Computed values

orthorhombic UO₂(OH)₂·H₂O (Pnc2) / r2SCAN+rVV10 (remark: or more) / heaviest principal electron mass 50 m_0
orthorhombic MgZrF₆ (Cmcm) / DFT-r2SCAN (remark: or more) / heaviest principal electron mass 50 m_0